RPBE//r²SCAN+rVV10 gives the reaction Sn-O-H* + Ti(OMe)4 → Sn-O-Ti(OMe)3* + MeOH (next cycle's ligand exchange; following O-H* + SnCl4 → O-SnCl3* + HCl and then O-SnCl3* + H2O → O-SnCl2(OH)* + HCl and then O-SnCl2(OH)* + H2O → O-SnCl(OH)2* + HCl and then O-SnCl(OH)2* + H2O → O-Sn(OH)3* + HCl; the grafted Sn is bonded to one O and one OH of the surface) on α-cristobalite SiO2(101) with 4.9 single silanols per nm² (1.63 nm² cell) (remark: not checked against measurements; the starting surface has a lower form) a pre-reaction adsorption energy (negative = energetically favorable) of -0.38 eV and an overall reaction energy at the most favourable site found (isolated reactants → isolated products) of 0.14 eV.